First-principles data

calcium palladium platinum phosphide (Ca2Pd2Pt6P) (space group #38) | r²SCAN | electron occupation of the 4d subshell per palladium atom 9.2 | occupied Pd 4d band centre relative to E_F -3.29 eV | electron occupation of the 5d subshell per platinum atom 9.1 | occupied Pt 5d band centre relative to E_F -3.11 eV | electron occupation of the 3p subshell per phosphorus atom 3.5 | occupied P 3p band centre relative to E_F -5.35 eV
cobalt plutonium iodide (Co2PuI8) (space group #2) | r2SCAN+U+rVV10 | electron occupation of the 3d subshell per cobalt atom 7.3 | occupied Co 3d band centre relative to E_F -4.11 eV | electron occupation of the 6d subshell per plutonium atom 2.3 | electron occupation of the 5f subshell per plutonium atom 5.2 | occupied Pu 5f band centre relative to E_F -1.55 eV | electron occupation of the 5p subshell per iodine atom 5.3
Y5CuAl4 intermetallic (space group #123) | r²SCAN | electron occupation of the 4d subshell per yttrium atom 2.2 | occupied Y 4d band centre relative to E_F -2.06 eV | electron occupation of the 3d subshell per copper atom 9.7 | occupied Cu 3d band centre relative to E_F -3.04 eV | electron occupation of the 3p subshell per aluminum atom 2.2 | occupied Al 3p band centre relative to E_F -2.19 eV
Sc2NiAl intermetallic (space group #25) | r²SCAN | electron occupation of the 3d subshell per scandium atom 1.9 | occupied Sc 3d band centre relative to E_F -1.82 eV | electron occupation of the 3d subshell per nickel atom 8.8 | occupied Ni 3d band centre relative to E_F -1.88 eV | electron occupation of the 3p subshell per aluminum atom 2.6 | occupied Al 3p band centre relative to E_F -2.42 eV
Hf6IrIn2 intermetallic (space group #189) | r²SCAN | electron occupation of the 5p subshell per indium atom 2.5 | occupied In 5p band centre relative to E_F -2.41 eV
ZrRh2Cu (space group Fm-3m) | r²SCAN | electron occupation of the 4d subshell per zirconium atom 2.9 | occupied Zr 4d band centre relative to E_F -2.92 eV | electron occupation of the 4d subshell per rhodium atom 8.4 | occupied Rh 4d band centre relative to E_F -2.39 eV | electron occupation of the 3d subshell per copper atom 9.7 | occupied Cu 3d band centre relative to E_F -2.13 eV
Ca2ScSbO6 (space group #11) | r²SCAN | electron occupation of the 3d subshell per scandium atom 1.2 | Sc 3d-band center vs. VBM (occupied states) -2.26 eV | electron occupation of the 5s subshell per antimony atom 0.7 | Sb 5s-band center vs. VBM (occupied states) -7.90 eV | electron occupation of the 5p subshell per antimony atom 1.1 | Sb 5p-band center vs. VBM (occupied states) -4.55 eV
Cu2ZrSb2O4Se2 (space group #139) | r²SCAN | electron occupation of the 5p subshell per antimony atom 1.6 | occupied Sb 5p band centre relative to E_F -5.88 eV | electron occupation of the 2p subshell per oxygen atom 5.0 | occupied O 2p band centre relative to E_F -5.80 eV | electron occupation of the 4p subshell per selenium atom 4.8 | occupied Se 4p band centre relative to E_F -3.82 eV
Ce2NpTaN6 (space group P21/c) | r²SCAN | electron occupation of the 5f subshell per neptunium atom 3.7 | occupied Np 5f band centre relative to E_F -2.10 eV | electron occupation of the 5d subshell per tantalum atom 2.5 | occupied Ta 5d band centre relative to E_F -4.31 eV | electron occupation of the 2p subshell per nitrogen atom 3.8 | occupied N 2p band centre relative to E_F -3.22 eV
Rb2ZrSeS2 (space group #63) | r2SCAN+rVV10 | electron occupation of the 4p subshell per rubidium atom 6.0 | Rb 4p-band center vs. VBM (occupied states) -10.50 eV | electron occupation of the 4d subshell per zirconium atom 2.7 | electron occupation of the 4p subshell per selenium atom 4.9 | Se 4p-band center vs. VBM (occupied states) -1.12 eV | electron occupation of the 3p subshell per sulfur atom 4.9
ordered Cd0.6Zn0.4Te0.2Se0.8 (space group #44) | r2SCAN+rVV10 | electron occupation of the 5p subshell per tellurium atom 5.1 | Te 5p-band center vs. VBM (occupied states) -2.06 eV | electron occupation of the 4p subshell per selenium atom 5.2 | Se 4p-band center vs. VBM (occupied states) -2.77 eV
FrGdZnPo3 (space group #63) | r2SCAN+rVV10 | electron occupation of the 6p subshell per polonium atom 4.8 | Po 6p-band center vs. VBM (occupied states) -1.90 eV
La4ZrZn5 intermetallic (space group #123) | r²SCAN | electron occupation of the 3d subshell per zinc atom 9.9 | occupied Zn 3d band centre relative to E_F -7.23 eV
Ca2FeAl2Si3O13 (space group P21/m) | r2SCAN+U | electron occupation of the 2p subshell per oxygen atom 5.2 | O 2p-band center vs. VBM (occupied states) -2.94 eV
C11H13NO3 (space group #4) | r2SCAN+rVV10 | electron occupation of the 2p subshell per nitrogen atom 2.5 | N 2p-band center vs. VBM (occupied states) -6.70 eV
C8H14O5 (space group #4) | r2SCAN+rVV10 | electron occupation of the 2p subshell per carbon atom 2.6 | C 2p-band center vs. VBM (occupied states) -5.26 eV | electron occupation of the 1s subshell per hydrogen atom 0.7 | H 1s-band center vs. VBM (occupied states) -5.21 eV | electron occupation of the 2p subshell per oxygen atom 4.4 | O 2p-band center vs. VBM (occupied states) -3.62 eV
cobalt platinum silicide (CoPtSi4) (space group #166) | r²SCAN | electron occupation of the 3d subshell per cobalt atom 8.1 | occupied Co 3d band centre relative to E_F -2.63 eV | electron occupation of the 5d subshell per platinum atom 8.9 | occupied Pt 5d band centre relative to E_F -5.35 eV | electron occupation of the 3p subshell per silicon atom 2.7 | occupied Si 3p band centre relative to E_F -4.89 eV
rubidium indium oxide (RbInO) (space group #12) | r2SCAN+rVV10 | electron occupation of the 2p subshell per oxygen atom 5.0 | O 2p-band center vs. VBM (occupied states) -3.48 eV
CrPd6Sn intermetallic (space group #123) | r²SCAN | electron occupation of the 5p subshell per tin atom 2.4 | occupied Sn 5p band centre relative to E_F -4.30 eV
Sr2YbSbO6 (space group P21/c) | r²SCAN | electron occupation of the 5p subshell per antimony atom 1.1 | Sb 5p-band center vs. VBM (occupied states) -4.71 eV | electron occupation of the 2p subshell per oxygen atom 5.1 | O 2p-band center vs. VBM (occupied states) -2.33 eV
HgIBr (space group #36) | r2SCAN+rVV10 | electron occupation of the 5d subshell per mercury atom 9.9 | Hg 5d-band center vs. VBM (occupied states) -6.01 eV | electron occupation of the 5p subshell per iodine atom 5.4 | I 5p-band center vs. VBM (occupied states) -1.38 eV | electron occupation of the 4p subshell per bromine atom 5.5 | Br 4p-band center vs. VBM (occupied states) -1.83 eV
Co2NiRh intermetallic (space group #51) | r²SCAN | electron occupation of the 3d subshell per cobalt atom 7.7 | occupied Co 3d band centre relative to E_F -2.93 eV | electron occupation of the 3d subshell per nickel atom 8.8 | occupied Ni 3d band centre relative to E_F -2.20 eV | electron occupation of the 4d subshell per rhodium atom 8.4 | occupied Rh 4d band centre relative to E_F -3.10 eV
elpasolite Cs2KYbF6 | r²SCAN | electron occupation of the 5p subshell per cesium atom 5.9 | Cs 5p-band center vs. VBM (occupied states) -6.79 eV | electron occupation of the 3p subshell per potassium atom 6.0 | K 3p-band center vs. VBM (occupied states) -11.04 eV | electron occupation of the 5d subshell per ytterbium atom 1.1 | Yb 5d-band center vs. VBM (occupied states) -3.70 eV
Ca4AsAt5 (space group #12) | r2SCAN+rVV10 | electron occupation of the 4s subshell per arsenic atom 1.8 | As 4s-band center vs. VBM (occupied states) -8.87 eV | electron occupation of the 4p subshell per arsenic atom 5.0 | As 4p-band center vs. VBM (occupied states) -0.61 eV | electron occupation of the 6p subshell per astatine atom 5.7 | At 6p-band center vs. VBM (occupied states) -2.23 eV